Simulation summary

orthorhombic PdMnNi<sub>3</sub> intermetallic (Imm2, No. 44)
functional: r2SCAN meta-GGA
magnetic moment: 1.2 μB/atom

CoAs2O6 (P-31m)
functional: EV93
remark: not the ground state
magnetic moment: 0.3 μB/atom

tetragonal CeTeCl (P4/nmm, No. 129)
functional: r2SCAN meta-GGA
magnetic moment: 0.3 μB/atom

trigonal Li<sub>3</sub>TbBi<sub>2</sub> intermetallic (P-3m1, No. 164)
functional: EV93
magnetic moment: 1.0 μB/atom

monoclinic copper tungsten oxide (CuWO<sub>4</sub>) (P2<sub>1</sub>/c, No. 14), (001) surface plane, 7.9 Å thick film
functional: HSE06 hybrid DFT
remark: not the ground state
magnetic moment: 0.2 μB/atom

trigonal cadmium cobalt fluoride (CdCo<sub>2</sub>F<sub>6</sub>) (P-31m, No. 162), (10-10) surface plane, 9.0 Å thick film
functional: HSEsol
magnetic moment: 0.7 μB/atom

orthorhombic neodymium telluride (NdTe<sub>3</sub>) (Cmcm, No. 63), atomically thin sheet, 2 ML
functional: HSE06+D3(BJ)
magnetic moment: 0.8 μB/atom

CoNiAl3 (Imm2), (010) surface, 7.3 Å film
functional: GGA-PBEsol
magnetic moment: 0.1 μB/atom